First-principles data

(10$\bar{1}$2) tungsten tetraboride surface in #194 by DFT (r2SCAN) => surface formation energy 3.40 J/m²
(001) beta-BaZn$_{2}$As$_{2}$ surface in #139 by r2SCAN+rVV10 => surface formation energy 0.69 J/m²
(110) B2 ScPt surface in #221 by DFT (PBE) => surface formation energy 1.15 J/m²
(112) TbTc$_{2}$Si$_{2}$ surface in #139 by DFT (r2SCAN) => surface formation energy 1.83 J/m²
(100) fcc lead surface by DFT (PBE) => surface formation energy 0.31 J/m²; vs expt.: Pb (fcc, Fm-3m): mean surface energy = 0.61 J/m² (best value, extrapolated to 0 K)
LiCu2P2 in I4/mmm, (101) surface by r2SCAN+rVV10 => surface formation energy 0.87 J/m²
(0001) RbLaCu$_{2}$Sb$_{2}$ surface in #164 by DFT (r2SCAN) => surface formation energy 0.40 J/m²
(001) BaRh$_{2}$Si$_{2}$ surface in #139 by DFT (PBE) => surface formation energy 0.77 J/m²
(100) LiAgO$_{2}$ surface in #14, alternative slab cut by r2SCAN+rVV10 (remark: may be polar) => surface formation energy 1.77 J/m²
(10$\bar{2}$) ScBe$_{3}$AlC$_{3}$ surface in #11 by DFT (r2SCAN) => surface formation energy 1.85 J/m²
(110) B2 RuGa surface by DFT (PBE) => surface formation energy 1.68 J/m²
(001) CdW$_{2}$S$_{7}$ surface in #5 by r2SCAN+rVV10 => surface formation energy 0.09 J/m²
(0001) ScZr$_{2}$Po$_{3}$Te$_{3}$ surface in #162 by r2SCAN+rVV10 => surface formation energy 0.18 J/m²
(100) CaRuSi$_{3}$ surface in #107 by DFT (r2SCAN) => surface formation energy 1.13 J/m²
AuThN in R-3m, (0001) surface by r2SCAN+rVV10 => surface formation energy 0.85 J/m²
(0001) Ti$_{2}$Ag$_{2}$O surface in #164 by DFT (r2SCAN) => surface formation energy 1.02 J/m²
(100) LaRh$_{2}$As$_{2}$ surface in #129 by DFT (PBE) => surface formation energy 0.86 J/m²
(100) CoAl$_{3}$O$_{6}$ surface in #3, spin-unpolarized by DFT (r2SCAN) => surface formation energy 1.92 J/m²
(0001) Ag$_{2}$HfBr$_{6}$ surface in #148 by r2SCAN+D4 => surface formation energy 0.08 J/m²
Li2TiCl6 in C2/m, (111) surface by r2SCAN+rVV10 => surface formation energy 0.21 J/m²
TiPtSb in F-43m, (111) surface by r2SCAN+rVV10 => surface formation energy 1.00 J/m²
(0001) TcRh surface in #187 by r2SCAN+rVV10 => surface formation energy 2.97 J/m²
(131) TiNb$_{2}$SnH$_{2}$ surface in #40 by r2SCAN+rVV10 => surface formation energy 1.91 J/m²
LaNiAs in P-6m2, (10-11) surface, no spin by DFT (PBE) => surface formation energy 0.93 J/m²